Calculated properties

Calculations on CoRh [R-3m] (+1% uniaxial strain along [11-20]) with CHGNet 0.3.0 (machine-learned potential) yield a ΔE vs. the undeformed cell of 0.523 meV/atom and a uniaxial normal stress (compression negative) of 1.332 GPa.
Calculations on Si4GeCSn2 [Cm] (+1.5% biaxial strain in the (001) plane, other dimensions held) with MACE-MPA-0 (machine-learned potential) yield a ΔE vs. the undeformed cell of 4.794 meV/atom and a mean in-plane stress σ_∥ (positive = tensile) of 2.304 GPa.
Calculations on GeSi3O8 [C2/m] (-1% uniaxial strain along [001]) with rigid-ion Morse (force field) yield a ΔE vs. the undeformed cell of 0.964 meV/atom and a uniaxial normal stress (compression negative) of -3.639 GPa.
Calculations on CuCoNb [Imma] (+1.2% uniaxial strain along [001]) with PET-OMat-S (machine-learned potential) yield a ΔE vs. the undeformed cell of 0.896 meV/atom and a uniaxial normal stress (compression negative) of 1.839 GPa.
Calculations on AlBN2 [R3m] (+1% biaxial strain in the (0001) plane) with PBEsol yield a ΔE vs. the undeformed cell of 2.787 meV/atom and a mean in-plane stress σ_∥ (positive = tensile) of 5.570 GPa.
Calculations on Ti2ZrBa3O9 [P4mm] (-2% biaxial strain in the (001) plane) with SCAN yield a ΔE vs. the undeformed cell of 9.731 meV/atom and a mean in-plane stress σ_∥ (positive = tensile) of -5.596 GPa.
With MACE-MPA-0 (machine-learned potential), we obtain for distorted inverse spinel VCuLiO4 (-3% biaxial strain in the (010) plane) a ΔE vs. the undeformed cell of 8.844 meV/atom and a mean in-plane stress σ_∥ (positive = tensile) of -4.550 GPa.
Calculations on Mg3ZnO4 [P-43m] (-1.5% biaxial strain in the (001) plane, other dimensions held) with PET-OMat-S (machine-learned potential) yield a ΔE vs. the undeformed cell of 4.436 meV/atom and a mean in-plane stress σ_∥ (positive = tensile) of -3.987 GPa.
Calculations on ordered GeS0.5Te0.5 [Pm] (+4.5% shear strain between [001] and [010]) with LDA yield a ΔE vs. the undeformed cell of 1.801 meV/atom and a shear stress τ of 0.532 GPa.
With MACE-MPA-0 (machine-learned potential), we obtain for InAlN2 [P3m1] (+0.5% uniaxial strain along [0001]) a ΔE vs. the undeformed cell of 0.312 meV/atom and a uniaxial normal stress (compression negative) of 1.499 GPa.
With PET-OMat-S (machine-learned potential), we obtain for NiPdSi2 [P21/m] (+3% biaxial strain in the (001) plane) a ΔE vs. the undeformed cell of 13.82 meV/atom and a mean in-plane stress σ_∥ (positive = tensile) of 5.280 GPa.
Calculations on RbAuSe [Cmcm] (+3% biaxial strain in the (001) plane) with r2SCAN yield a ΔE vs. the undeformed cell of 4.989 meV/atom and a mean in-plane stress σ_∥ (positive = tensile) of 0.763 GPa.
With PBE+D3(BJ), we obtain for In8TeS3Se4 [P3m1] (+1% uniaxial strain along [1-100]) a ΔE vs. the undeformed cell of 0.479 meV/atom and a uniaxial normal stress (compression negative) of 0.539 GPa.
Calculations on ZrCe2O6 [P-3m1] (-0.8% biaxial strain in the (0001) plane) with CHGNet 0.3.0+D3(BJ) (machine-learned potential) yield a ΔE vs. the undeformed cell of 1.215 meV/atom and a mean in-plane stress σ_∥ (positive = tensile) of -1.986 GPa.
Calculations on HfZrO4 [P-4m2] (+1.6% biaxial strain in the (001) plane, other dimensions held) with r2SCAN yield a ΔE vs. the undeformed cell of 10.40 meV/atom and a mean in-plane stress σ_∥ (positive = tensile) of 9.392 GPa.
With PET-OMat-S+D3(BJ) (machine-learned potential), we obtain for SnCdO3 [Pnma] (+2.25% uniaxial strain along [010], other dimensions held) a ΔE vs. the undeformed cell of 4.810 meV/atom and a uniaxial normal stress (compression negative) of 5.311 GPa.